compound	functional	remark	migration barrier of the pair of substitutional Bi and a vacancy on Cu sites (along [001]) [eV]	migration barrier of the pair of substitutional Bi and a vacancy on Cu sites (along [1-30]) [eV]
Bi migration along the Σ5 (310)[001] symmetric tilt grain boundary in fcc Cu	RPBE	the same calculation in r2SCAN missed its lab check	1.49	1.67